Computed values

We ran HSE06 on Zr3AuC (Cmcm, orthorhombic) (remark: doubtful: it includes the strain energy of another functional's geometry) and found that its ΔHf is -0.76 eV/atom. When Si3GeS4Se4 (P1, triclinic) is calculated with SevenNet-l3i5+D3(BJ) (machine-learned potential), the ΔHf is -0.51 eV/atom.